DFT results

When Na3Ti2O2(PO4)2F (space group Fmm2) is calculated with DFT-r2SCAN, the effective mass of holes in the a direction is 2.2 m_0 and the mh* (∥ c) is 2.5 m_0.